Computed values

Q: What does MS-PBEl give for Pt4Mg3In5 (space group P-43m, no. 215) (remark: doubtful)?
A: The density of states N(E) averaged over approximately E_F ± 0.4 eV is 0.427 states/eV per atom and the PtIn2–PtMg2 mixing energy (Fm-3m endmembers as reference) is -37.87 meV/atom.

Task: estimate the MS2 result for In2B6N5P3 (space group P3m1, no. 156).
Answer: density of states N(E) averaged over approximately E_F ± 0.4 eV 0.057 states/eV per atom

Q: What does DFT (PBEsol) give for Mg2CoZn3 (space group R-3m, no. 166)?
A: The density of states N(E) averaged over approximately E_F ± 0.4 eV is 0.469 states/eV per atom, the G_H is 58.21 GPa, the Young's modulus (Voigt–Reuss–Hill average) is 145.3 GPa, the elastic tensor component C11 is 167.5 GPa, the elastic tensor component C12 is 62.13 GPa and the elastic tensor component C13 is 51.12 GPa.

Task: estimate the HISS result for Ir6Zn3ZrAl2 (space group Immm) (+0.75% biaxial strain in the (100) plane).
Answer: density of states N(E) averaged over approximately E_F ± 0.4 eV 0.162 states/eV per atom, strain energy E_s 2.263 meV/atom and average in-plane stress (σ_xx + σ_yy)/2 (tensile > 0) 3.385 GPa

Q: What does HISS give for TaNb2Hg6In3 (space group Cmmm, no. 65)?
A: The density of states N(E) averaged over approximately E_F ± 0.4 eV is 0.446 states/eV per atom.

Q: What does DFT (PBEsol) give for La2YFe3Si6 (space group C2/m) (+3.38% shear strain between [100] and [010])?
A: The density of states N(E) averaged over approximately E_F ± 0.4 eV is 0.736 states/eV per atom, the strain energy E_s is 4.282 meV/atom and the shearing stress (τ) is 2.348 GPa.

Task: estimate the DFT (PBEsol) result for Sc6As3TeSe2 (space group C2/m, no. 12).
Answer: density of states N(E) averaged over approximately E_F ± 0.4 eV 0.425 states/eV per atom, G_H 53.63 GPa, Young's modulus (Voigt–Reuss–Hill average) 133.1 GPa, highest Gamma-point phonon wavenumber of the calculated cell 282.1 1/cm, Sc2AsSe–Sc2AsTe mixing energy (R-3m endmembers as reference) 12.63 meV/atom and Voigt-Reuss-Hill Poisson ratio ν_VRH 0.241

Q: What does LAK give for HfMn4Zn (space group F-43m, no. 216)?
A: The density of states N(E) averaged over approximately E_F ± 0.4 eV is 1.059 states/eV per atom.

Q: What does OFR2 give for CVMo (space group P2/m, no. 10)?
A: The density of states N(E) averaged over approximately E_F ± 0.4 eV is 0.516 states/eV per atom and the CV2–CMo2 mixing energy (P-3m1 endmembers as reference) is -21.50 meV/atom.

Task: estimate the DFT (r2SCAN) result for ZrRu3O8 (space group Immm, no. 71).
Answer: density of states N(E) averaged over approximately E_F ± 0.4 eV 0.613 states/eV per atom

Q: What does DFT (LDA) give for Ca2Ir2GaSi (space group P4mm)?
A: The density of states N(E) averaged over approximately E_F ± 0.4 eV is 0.433 states/eV per atom.

Task: estimate the DFT (PBEsol) result for half-Heusler MgPtSb.
Answer: density of states N(E) averaged over approximately E_F ± 0.4 eV 0.425 states/eV per atom and highest Gamma-point phonon wavenumber of the calculated cell 247.2 1/cm

Task: estimate the v2-sregTM result for HfWMo2Te8 (space group C2, no. 5).
Answer: density of states N(E) averaged over approximately E_F ± 0.4 eV 0.552 states/eV per atom

Task: estimate the N12 result for CaMg2PdPt (space group Cmcm).
Answer: density of states N(E) averaged over approximately E_F ± 0.4 eV 0.366 states/eV per atom and CaMg2Pt2–CaMg2Pd2 mixing energy (I4/mmm endmembers as reference) -1.439 meV/atom

Q: What does r2SCAN+rVV10 give for ordered Zn0.25Cd0.75As2 (space group P-3m1, no. 164)?
A: The density of states N(E) averaged over approximately E_F ± 0.4 eV is 0.360 states/eV per atom.

Q: What does BEEF-vdW give for Ba3Sr3Zn2 (space group Immm)?
A: The density of states N(E) averaged over approximately E_F ± 0.4 eV is 1.161 states/eV per atom and the Sr3Zn–Ba3Zn mixing energy (P4/mmm endmembers as reference) is -1.092 meV/atom.

Task: estimate the DFT (PBEsol) result for Sr6In2GaSi3 (space group C2, no. 5).
Answer: density of states N(E) averaged over approximately E_F ± 0.4 eV 0.472 states/eV per atom, G_H 27.03 GPa, Young's modulus (Voigt–Reuss–Hill average) 65.64 GPa, highest Gamma-point phonon wavenumber of the calculated cell 253.0 1/cm, Sr2InSi–Sr2GaSi mixing energy (Amm2 endmembers as reference) 2.835 meV/atom and Voigt-Reuss-Hill Poisson ratio ν_VRH 0.214

Q: What does OFR2 give for Cu3AgBr4Cl4 (space group C2/m, no. 12)?
A: The density of states N(E) averaged over approximately E_F ± 0.4 eV is 0.410 states/eV per atom, the spin polarisation in the vicinity of the Fermi level is -31.43 % and the highest spin moment of any atom is 0.501 μB.

Task: estimate the rVV10 result for W2Nb2S4Te3Se (space group Pm).
Answer: density of states N(E) averaged over approximately E_F ± 0.4 eV 0.453 states/eV per atom, G_H 25.44 GPa, Young's modulus (Voigt–Reuss–Hill average) 64.50 GPa, highest Gamma-point phonon wavenumber of the calculated cell 362.1 1/cm and Voigt-Reuss-Hill Poisson ratio ν_VRH 0.268

Task: estimate the optB86b-vdW result for Au4Cd2Sn3BiSb2 (space group I-42m, no. 121) (remark: doubtful).
Answer: density of states N(E) averaged over approximately E_F ± 0.4 eV 0.390 states/eV per atom

Q: What does r2SCAN+rVV10 give for 1T-palladium diselenide?
A: The density of states N(E) averaged over approximately E_F ± 0.4 eV is 0.371 states/eV per atom.

Task: estimate the r2SCAN-L result for ZnPd2Si2 (space group C2/m, no. 12).
Answer: density of states N(E) averaged over approximately E_F ± 0.4 eV 0.317 states/eV per atom

Q: What does HISS give for ordered Sr2Ir2Al0.5Ga0.5Si (space group I4mm, no. 107)?
A: The density of states N(E) averaged over approximately E_F ± 0.4 eV is 0.407 states/eV per atom and the highest Gamma-point phonon wavenumber of the calculated cell is 395.7 1/cm.

Task: estimate the r2SCAN+SOC result for vanadium disulfide (space group P4_2/mnm, no. 136).
Answer: density of states N(E) averaged over approximately E_F ± 0.4 eV 0.794 states/eV per atom